First-principles data

We ran ωB97X-D3(BJ) on the protolysis of Rh(Me-amd)(CO)2 by PH3 in the gas phase, giving Rh(PH2)(CO)2 and HMe-amd (HMe-amd: N,N'-dimethylacetamidine, Me-amd: N,N'-dimethylacetamidinate) and found that its length of the reacting Rh–N bond in the first reactant is 2.07 Å, its MBO of the reacting Rh–N bond in reactant 1 is 0.93, its q_Hirshfeld(Rh) in the first reactant is 0.22 e, its internuclear distance of the reacting H–P bond in the second reactant is 1.42 Å and its Mayer bond order of the reacting H-P bond in the second reactant is 0.98. When the gas-phase protolysis Rh(hfac)(CO)2 + HN(CH3)2 → Rh(N(CH3)2)(CO)2 + Hhfac (Hhfac: hexafluoroacetylacetone (enol), hfac: hexafluoroacetylacetonate) is calculated with ωB97X-D3(BJ), the newly formed Rh–N bond distance in product 1 is 1.91 Å, the MBO of the newly formed Rh–N bond in product 1 is 0.80, the Hirshfeld charge of Rh in the first product is 0.22 e, the length of the newly formed H–O bond in the second product is 0.99 Å and the Mayer bond order between the newly bonded H and O atoms in the second product is 0.88.